DFT results

r²SCAN gives MnPtNi2N [P4/mmm] (spins up-up-down) a DOS within ~0.4 eV of EF of 0.683 states/eV per atom, an electron spin polarization in an energy window around EF of -28.13 % and a max. atomic spin moment ms of 3.681 Bohr magnetons.
GGA-PBEsol predicts that Fe14AlPb [Cmmm] (on the lattice of Fe14AlGe) has a DOS within ~0.4 eV of EF of 0.968 states/eV per atom, an electron spin polarization in an energy window around EF of 8.65 %, a GH of 101.5 GPa, a Hill-averaged Young's modulus of 264.3 GPa, a max. atomic spin moment ms of 2.268 Bohr magnetons and a Poisson's ratio (Voigt–Reuss–Hill average) of 0.302.
PBEsol+SOC gives SrCu4Sn2 [#140] a DOS within ~0.4 eV of EF of 0.287 states/eV per atom.
LDA predicts that W3MoGe2Si6 [#6] (+1% [010] uniaxial strain) has a DOS within ~0.4 eV of EF of 0.162 states/eV per atom.
r²SCAN predicts that SrRuSe3 [#62] has a DOS within ~0.4 eV of EF of 0.904 states/eV per atom, a GH of 20.82 GPa, a Hill-averaged Young's modulus of 56.54 GPa, a Poisson's ratio (Voigt–Reuss–Hill average) of 0.358, a longitudinal wave speed cL in a polycrystal of 3.865 km s⁻¹ and a vt (polycrystal) of 1.819 km s⁻¹.
mTASK predicts that Mo3GaC2 [#194] (in the V3GaC2 lattice) has a DOS within ~0.4 eV of EF of 0.581 states/eV per atom.
r²SCAN gives Sc5Co4Sb [#123] (ISPIN = 1) a DOS within ~0.4 eV of EF of 0.501 states/eV per atom and an energy relative to the ferromagnetically initialized state of 162.9 meV per Co atom.
GGA-PBEsol predicts that W6Mo3Cr3C7N5 [#1] (-0.5% isotropic strain within the (001) plane) has a DOS within ~0.4 eV of EF of 0.320 states/eV per atom, a strain energy Es of 1.188 meV per atom and a mean biaxial stress (tension positive) of -4.014 GPa.